Task: estimate the rVV10 result for cubic MgPtSn in F-43m.
Answer: E_form -0.66 eV per atom

Task: estimate the DFT (PBEsol) result for tetragonal MgZrZn in P4/nmm.
Answer: E_form -0.13 eV per atom

Q: What does r2SCAN meta-GGA give for monoclinic Pb8Te3SeH8 in C2/m (remark: doubtful: it includes the strain energy of another functional's geometry)?
A: The E_form is 0.09 eV per atom.

Task: estimate the r2SCAN meta-GGA result for Fe10SnGe in C2/m.
Answer: E_form 0.00 eV per atom

Q: What does r2SCAN meta-GGA give for Pb2SnHgTe4 in Cmmm?
A: The E_form is -0.31 eV per atom.

Task: estimate the HSE06 hybrid DFT result for orthorhombic TiRu6Al in Pmm2 (remark: doubtful: it includes the strain energy of another functional's geometry).
Answer: E_form -0.24 eV per atom

Q: What does DFT-LDA give for tetragonal Lu2PN2 in I4/mmm?
A: The E_form is -0.91 eV per atom.

Q: What does DFT (PBEsol) give for rhombohedral KTlBa2Br6 in R3?
A: The E_form is -1.93 eV per atom.

Task: estimate the PET-MAD-S 1.6 (machine-learned potential) result for monoclinic Ba2N6IBr in Pm.
Answer: E_form -0.95 eV per atom

Task: estimate the TM result for orthorhombic MnGe2SeTe2 in Immm (remark: not the ground state; doubtful: it includes the strain energy of another functional's geometry).
Answer: E_form -0.11 eV per atom

Q: What does DFT (PBEsol) give for hexagonal CdZr3C2 in P6_3/mmc?
A: The E_form is -0.75 eV per atom.

Q: What does r2SCAN meta-GGA give for rhombohedral CoIr2Pd3 in R32 (remark: doubtful: it includes the strain energy of another functional's geometry)?
A: The E_form is 0.16 eV per atom.